DFT results

(110)-oriented Na4InBr5 surface (space group No. 87), thickness t = 13.5 Å
functional: HISS+SOC
CBM depth below vacuum: 1.42 eV

In3Ga2P5 (space group Imm2), (010) surface, 10.1 Å film
functional: DFT-r2SCAN
ionization potential (IP): 5.22 eV